According to DFT-PBEsol, neutral Vac_Bi in Ba-Zn-Bi compound BaZn2Bi2 (space group I4/mmm) (supercell size: 25 atoms) has a density of states N(E) averaged over approximately E_F ± 0.4 eV of 0.279 states/eV per atom.
According to BEEF-vdW, Ti_Hf (next to 4 C and 1 N) in Hf8C4N3 (space group C2/m) (1/16 substitution) (remark: doubtful: it includes the strain energy of another functional's geometry) has a substitution energy of 0.27 eV.
At the DFT-r2SCAN level, the Zr-Ru-Ga compound Zr2RuGa3 (space group P63/mmc) shows a density of states N(E) averaged over approximately E_F ± 0.4 eV of 0.658 states/eV per atom.
At the DFT (LDA) level, Ag4Hg2Sn2Se3S5 (space group P1) (remark: doubtful: it includes the strain energy of another functional's geometry) shows a mixing energy relative to Ag2HgSnSe4 and Ag2HgSnS4 in the Pmn21 structure of -0.453 meV atom⁻¹.
In experiments on bulk AgAlSe2 (chalcopyrite, I-42d), the band gap is 2.55 eV. At the DFT (LDA) level, the (10-10) surface of silver aluminum selenide (AgAlSe2) (space group R-3m) (t_film = 6.4 Å) (remark: doubtful: the gap is so narrow that the bands may be crossed or inverted) shows a computed electronic band gap of 0.05 eV.
At the SCAN level, a neutral Ru vacancy in V7Ru (space group Im-3m) (32-atom cell) shows a density of states N(E) averaged over approximately E_F ± 0.4 eV of 1.300 states/eV per atom.
According to DFT-HSE06, the (110) surface of CaY2Ru (space group P4/mmm) (9.6 Å film) has a computed electronic band gap of 0.00 eV.
At the DFT-PBEsol level, Al_Ge (next to 4 Cu and 4 V) in zirconium vanadium copper germanide ZrVCu2Ge4 (space group P4mm) (1/16 substitution) shows a density of states N(E) averaged over approximately E_F ± 0.4 eV of 0.364 states/eV per atom.
According to DFT-r2SCAN, P_O (site 2 of 2) in strontium calcium oxide Sr5CaO6 (space group C2/m) (1/24 substitution) has a substitution energy of 6.56 eV.
According to SevenNet-l3i5 (machine-learned potential), a neutral Ge-on-Ni antisite in Hf2TiNi4Ge4 (space group Immm) (33-atom cell, from the pure elements) has an energy of formation of 1.76 eV.
At the r2SCAN+D3(BJ) level, a two-dimensional crystal of Ga4Se3S (space group Cm) (2-layer slab) shows a computed electronic band gap of 2.10 eV.
According to DFT-HSE06, the (11-20) surface of Sc2SbTe (space group R-3m) (t_film = 4.1 Å) has a computed electronic band gap of 0.00 eV.
At the SevenNet-0 (machine-learned potential) level, the barium tantalum chromium oxide Ba3Ta2CrO9 (space group P-3m1) shows a mean atomic volume of 14.4 Å^3/atom.
According to DFT-r2SCAN, In_Zn in barium zinc phosphide BaZn3P3 (space group Pm-3n) (1/12 substitution) has a density of states N(E) averaged over approximately E_F ± 0.4 eV of 0.135 states/eV per atom.
According to DFT-HSE06, the strontium copper gallium silicide SrCuGaSi2 (space group I-4m2) has a computed electronic band gap of 0.00 eV.
At the DFT-r2SCAN level, Sr_Y in BaYSe2F (space group P4/mmm) (1/8 substitution) (remark: doubtful) shows a substitution energy of 2.59 eV.
According to DFT-HSE06, neutral Vac_Si in Ag2SiTe3 (space group P21/c) (vs. pure elements, 24 atoms/cell) (remark: doubtful: it includes the strain energy of another functional's geometry) has an energy of formation of 1.71 eV.
According to DFT-r2SCAN, the (0 1 0) surface of Fe-Pt-Ga compound FePt3Ga (space group C2/c) (t_film = 21.7 Å) has a computed electronic band gap of 0.00 eV.
According to DFT-HSE06, the (1 1 0) surface of Ir-Rh-Ni compound Ir4Rh5Ni (space group P4/mmm) (t_film = 5.7 Å) has a density of states N(E) averaged over approximately E_F ± 0.2 eV of 0.599 states/eV per atom, an electron spin polarization in an energy window around E_F of -6.51 % and a highest spin magnetic moment among all atomic sites of 1.304 μB.
According to HSE06+D3, a two-dimensional crystal of strontium dithionate (SrS2O6) (space group R3) (4-layer slab) has an energy of cleavage of 0.10 J m⁻².
According to HISS, the (1 0 0) surface of Mn-Ga compound Mn2Ga5 (space group P4/mbm) (t_film = 8.7 Å) has a computed electronic band gap of 0.00 eV.
At the DFT-r2SCAN level, neutral Cu_S in Cu2ZrSSeTe (space group P-1) (supercell size: 24 atoms) shows a net spin magnetisation per cell of 1 μB and a highest spin magnetic moment among all atomic sites of 0.183 μB.
According to DFT-r2SCAN, neutral Vac_C (site 5 of 5) in zirconium titanium chromium carbide ZrTi3CrC5 (space group R3m) (supercell size: 40 atoms) has a density of states N(E) averaged over approximately E_F ± 0.4 eV of 0.284 states/eV per atom, an electron spin polarization in an energy window around E_F of 31.58 %, a net spin magnetisation per cell of 7.145 μB and a highest spin magnetic moment among all atomic sites of 1.925 μB.
At the PBEsol+SOC level, the (11-20) surface of uranium vanadium oxide UV2O6 (space group P-31m) (t_film = 4.9 Å) (remark: doubtful) shows a density of states N(E) averaged over approximately E_F ± 0.2 eV of 0.689 states/eV per atom.